- Ge2NiO5 (P-1): r²SCAN+U atomic volume 10.1 Å³ per atom
- Al2O5Sn (P21/c): r²SCAN+rVV10 atomic volume 9.7 Å³ per atom
- PdSbTi (F-43m): r2SCAN meta-GGA atomic volume 20.1 Å³ per atom
- PdScTe3 (Cm): r²SCAN+rVV10 atomic volume 26.6 Å³ per atom
- Al3LaTe6 (I422): r²SCAN+rVV10 atomic volume 33.0 Å³ per atom
- N6Ta3Y (P212121): r2SCAN meta-GGA atomic volume 12.2 Å³ per atom
- AlGaO8Ta2 (I-4): r2SCAN meta-GGA atomic volume 9.8 Å³ per atom
- S6Se2Ta4Ti (P63/mmc): r²SCAN+rVV10 atomic volume 18.4 Å³ per atom